Calculated properties

low-density non-crystalline InGaZnO4 (mass density 5.24 g/cm³), In atom (bonded to 4 O and 1 H; to 6 O without the defect; 2.21 Å from the defect) at an O vacancy holding two H (charge +2; as one H on metal and a hydroxyl; the missing O was bonded to 2 In and 2 Zn; nearest metals Zn at 1.9 Å, Zn at 2.0 Å, In at 2.3 Å, In at 2.7 Å and Ga at 3.5 Å) by r²SCAN (remark: such values missed their lab check, which had only other elements; a learned potential made the glass) -> C_Q(¹¹⁵In) 167 MHz, EFG asymmetry parameter η 0.75